Computed values

Crystal, Space group, Case, Functional, Remark, Calculated Eg (direct) [eV]
BaSr2Pb3S6, C2/m, -, DFT-r2SCAN, -, 2.152
In3GaP3As, Cm, -1.2% biaxial strain in the (001) plane, evGW@r2SCAN, -, 1.260
YLuO2H2, "P-4m2, no. 115", lattice parameters set to LaYO2H2 values, DFT-r2SCAN, -, 4.198
MgCdZn2O4, "I-4m2, no. 119", "under biaxial strain of +3% in the (001) plane, other dimensions fixed", M06-2X, -, 6.771
Ba2ZnO3, "Immm, no. 71", lattice parameters set to Sr2ZnO3 values, M06-HF, -, 7.893
LiNbO2 (lithium niobite), "P6_3/mmc, no. 194", "under biaxial strain of +2.4% in the (11-20) plane, other dimensions fixed", DFT-HSE06, -, 2.209
AuPO4, C2/c, -, DSH+SOC, -, 5.320
Cd2HgZnSe4, "Amm2, no. 38", -, DFT-PBEsol, doubtful: the gap is so narrow that the bands may be crossed or inverted, 0.091
TiGeO4, P21212, on the lattice of SnGeO4, DFT-HSE06, -, 3.672
InAlO3, "R3m, no. 160", "under biaxial strain of -3.6% in the (11-20) plane, other dimensions fixed", DFT-HSE06, -, 4.769
YInGe2O7, "C2, no. 5", -, HISS, -, 5.794
MgCdHg2Se4, I-42m, -0.8% uniaxial strain along [100], evGW0@r2SCAN, -, 0.976
MgB2GeN4, "I-42m, no. 121", -1.2% strain applied along the [100] axis, GW (G₀W₀@HSE06), -, 4.891
AlB3N4, "Cm, no. 8", +1.6% strain applied along the [100] axis, RS-DDH, -, 4.774
α-germanium(II) telluride, "R3m, no. 160", biaxially strained by -0.8% in the (10-10) plane, DFT-HSE06, -, 1.022
Cs3As2Cl9, "P-3m1, no. 164", -, DD-r2SCANH, -, 4.436